We ran rev-vdW-DF2 on the band of the O-H stretch of hydrogen-bonded OH bonded to Si (2 modes per cell) at the reacting site after the step O-H* + Si(nPr)(OMe)3 → O-Si(nPr)(OMe)2* + MeOH on amorphous SiO2 with 4.1 OH per nm² (1.5 nm² cell) (remark: one small patch, and a learned potential made the glass; the product may have lower forms) and found that its average length of the stretching bonds is 0.991 Å.
We ran rev-vdW-DF2 on the band of the N-H stretch of hydrogen-bonded NH2 bonded to two Si (the higher in wavenumber of 2 such; one mode per cell) at the reacting site before the step N-MoCl4* + NH3 → N-MoCl3(NH2)* + HCl (earlier: MoCl5 binds at N-H and loses Cl as HCl; one surface proton had also moved) on (0001) surface of β-Si3N4 bearing 6.0 NH2 and 6.0 NH per square nanometer (in-plane cell area of 1.5 nm²) and found that its average length of the stretching bonds is 1.046 Å.